First-principles data

Within r2SCAN shifted to the HSE06 gap, rhombohedral lunar caustic (space group R-3c, no. 167) is found to have a RI (long-wavelength limit) of 1.86, an ion-clamped dielectric constant of 3.45, a refractive index at 589 nm of 1.93, a long-wavelength Δn of 0.382, a birefringence at a wavelength of 589 nm of 0.438 and a Vd of 16. Experiment gives AgNO3 (Pbca) a refractive index of 1.744 (293 K).
Within r2SCAN shifted to the HSE06 gap, orthorhombic ZnCuRbS2 (space group Cmme, no. 67) is found to have a RI (long-wavelength limit) of 2.13, an ion-clamped dielectric constant of 4.54, a refractive index at 589 nm of 2.22, a long-wavelength Δn of 0.105, a birefringence at a wavelength of 589 nm of 0.140 and a Vd of 18.
trigonal CdRbAsF6 (space group P312, no. 149) was studied in r2SCAN shifted to the HSE06 gap, where its RI (long-wavelength limit) equals 1.54, its ion-clamped dielectric constant equals 2.37, its refractive index at 589 nm equals 1.56, its long-wavelength Δn equals 0.037, its birefringence at a wavelength of 589 nm equals 0.041 and its Vd equals 35.
monoclinic C8H7FO2 (space group P21/c, no. 14) was studied in r2SCAN+rVV10 shifted to the HSE06 gap, where its RI (long-wavelength limit) equals 1.76, its ion-clamped dielectric constant equals 3.11, its refractive index at 589 nm equals 1.82, its long-wavelength Δn equals 0.326, its birefringence at a wavelength of 589 nm equals 0.381 and its Vd equals 16.
tetragonal InBa3Se4Br (space group I4/mcm, no. 140) was studied in r2SCAN+rVV10 shifted to the HSE06 gap, where its RI (long-wavelength limit) equals 2.30, its ion-clamped dielectric constant equals 5.30, its refractive index at 589 nm equals 2.42, its long-wavelength Δn equals 0.052, its birefringence at a wavelength of 589 nm equals 0.070 and its Vd equals 14.
Within r2SCAN+rVV10 shifted to the HSE06 gap, monoclinic HfNp2Tl2S6 (space group C2/m, no. 12) is found to have a RI (long-wavelength limit) of 2.70, an ion-clamped dielectric constant of 7.30, a refractive index at 589 nm of 3.61, a long-wavelength Δn of 0.331, a birefringence at a wavelength of 589 nm of 1.458 and a direct optical absorption onset E_onset at 1 μm⁻¹ of 1.99 eV.
monoclinic C8H6ClNO (space group P21/c, no. 14) was studied in r2SCAN+rVV10 shifted to the HSE06 gap, where its RI (long-wavelength limit) equals 1.80, its ion-clamped dielectric constant equals 3.23, its refractive index at 589 nm equals 1.85, its long-wavelength Δn equals 0.472, its birefringence at a wavelength of 589 nm equals 0.534 and its Vd equals 21.
Within r2SCAN shifted to the HSE06 gap, trigonal TcMgAcO6 (space group P312, no. 149) is found to have a RI (long-wavelength limit) of 2.41, an ion-clamped dielectric constant of 5.79, a refractive index at 589 nm of 2.67, a long-wavelength Δn of 0.057, a birefringence at a wavelength of 589 nm of 0.093 and a direct optical absorption onset E_onset at 1 μm⁻¹ of 2.76 eV.
Within r2SCAN shifted to the HSE06 gap, trigonal InScTeO6 (space group P-31c, no. 163) is found to have a RI (long-wavelength limit) of 1.96, an ion-clamped dielectric constant of 3.85, a refractive index at 589 nm of 2.00, a long-wavelength Δn of 0.091, a birefringence at a wavelength of 589 nm of 0.094 and a Vd of 34.
Within r2SCAN+rVV10 shifted to the HSE06 gap, monoclinic AuBS2 (space group C2/c, no. 15) is found to have a RI (long-wavelength limit) of 2.42, an ion-clamped dielectric constant of 5.88, a refractive index at 589 nm of 2.59, a long-wavelength Δn of 0.391, a birefringence at a wavelength of 589 nm of 0.440 and a direct optical absorption onset E_onset at 1 μm⁻¹ of 2.63 eV.
CsKRe2O8 (space group R-3m) was studied in r2SCAN shifted to the HSE06 gap, where its RI (long-wavelength limit) equals 1.79, its ion-clamped dielectric constant equals 3.19, its refractive index at 589 nm equals 1.82, its long-wavelength Δn equals 0.007, its birefringence at a wavelength of 589 nm equals 0.008 and its Vd equals 34.
monoclinic Ba2Ta6O21Te2 (space group C2/m, no. 12) was studied in r2SCAN shifted to the HSE06 gap, where its RI (long-wavelength limit) equals 2.04, its ion-clamped dielectric constant equals 4.17, its refractive index at 589 nm equals 2.09, its long-wavelength Δn equals 0.084, its birefringence at a wavelength of 589 nm equals 0.094 and its Vd equals 29.
orthorhombic CdCa2SrF8 (space group Pmmm, no. 47) was studied in r2SCAN shifted to the HSE06 gap, where its RI (long-wavelength limit) equals 1.49, its ion-clamped dielectric constant equals 2.23, its refractive index at 589 nm equals 1.50, its long-wavelength Δn equals 0.002, its birefringence at a wavelength of 589 nm equals 0.002 and its Vd equals 92.
CaTi2O4-type magnesium chromite was studied in r2SCAN+U shifted to the HSE06 gap, where its RI (long-wavelength limit) equals 2.10, its ion-clamped dielectric constant equals 4.43, its refractive index at 589 nm equals 2.15, its long-wavelength Δn equals 0.020, its birefringence at a wavelength of 589 nm equals 0.024 and its Vd equals 31. Measurements on MgCr2O4 (picrochromite, cubic, Fd-3m) find a refractive index of 2 (at 589 nm).
Li2Mg3GeSi (space group R3m) was studied in r2SCAN shifted to the HSE06 gap, where its RI (long-wavelength limit) equals 3.77, its ion-clamped dielectric constant equals 14.2, its refractive index at 589 nm equals 4.76, its long-wavelength Δn equals 0.067, its birefringence at a wavelength of 589 nm equals 0.184 and its direct optical absorption onset E_onset at 1 μm⁻¹ equals 1.29 eV.
monoclinic TmNdLi2Se4 (space group P2/m, no. 10) was studied in r2SCAN shifted to the HSE06 gap, where its RI (long-wavelength limit) equals 2.49, its ion-clamped dielectric constant equals 6.19, its refractive index at 589 nm equals 2.68, its long-wavelength Δn equals 0.118, its birefringence at a wavelength of 589 nm equals 0.163 and its direct optical absorption onset E_onset at 1 μm⁻¹ equals 3.15 eV.